First-principles data

LDA (VWN) predicts that Mn2FeGa [P4/mmm] has a density of states within about 0.2 eV of the Fermi level of 0.857 states/eV per atom, a mean Fermi velocity of 2.494 10⁵ m/s, a spin polarisation near the Fermi level of 7.51 % and a largest spin moment on one atom of 1.803 μB.

PBEsol gives Sr2ZnCd3Ga2Si2 [C2] a density of states within about 0.2 eV of the Fermi level of 0.244 states/eV per atom.